Calculated properties

PET-OMat-S (machine-learned potential) run on rhombohedral LaBiAl2O6 [#146] finished: atomic volume = 11.2 Å^3/atom
PET-OMAD-S (machine-learned potential) run on Mg2Sb [Fm-3m] finished: atomic volume = 27.1 Å^3/atom
PBE+D3(BJ) run on SbNbP2Cl2 [P-6m2], at 1 GPa finished: atomic volume = 23.0 Å^3/atom
r2SCAN+rVV10 run on rhombohedral Pb3Ge2Se5 [#166], under 2 GPa pressure finished: atomic volume = 25.2 Å^3/atom
rSCAN run on cubic Ni2PdSn [#225] finished: atomic volume = 13.7 Å^3/atom
r²SCAN run on trigonal Al3NP2 [#156] finished: atomic volume = 16.8 Å^3/atom
EAM (force field) run on orthorhombic TiMo [#74] finished: atomic volume = 16.5 Å^3/atom
PBE+D4 run on cubic CaZn5 [#216] finished: atomic volume = 17.4 Å^3/atom